## PbSeTeZn [No. 156], on the lattice of PbCdSeTe
PBEsol results
calculated smallest direct gap: 0.986 eV